BaNiIrSi2 (I-4m2) | DFT (r2SCAN) | principal component of the electric field gradient at the iridium site 3.04 ×10²¹ V/m² | η of the EFG at Ir 0.00 | size of the Ir NMR quadrupolar coupling CQ 60.0 MHz | highest pure quadrupole resonance frequency of iridium 30.0 MHz
CaTa2Ir2 (I4/mmm), 193Ir Mössbauer spectrum | DFT (r2SCAN) | nuclear quadrupole splitting of Ir -3.94 mm/s | principal component of the electric field gradient at the iridium site -25.5 ×10²¹ V/m² | η of the EFG at Ir 0.00
BiScO4 (Cmmm), point defect Sc_i, at the chemical potentials of the host's decomposition phases | r²SCAN with HSE06 band edges | ΔEf(q = +3) with the Fermi energy at the VBM -1.39 eV
Fm-3m PbS(110) on P31c Ge3N4(10-10) | r²SCAN+rVV10 with HSE06 band edges (remark: this method missed its lab check) | conduction band offset ΔEc (positive if lower in Ge3N4) -2.81 eV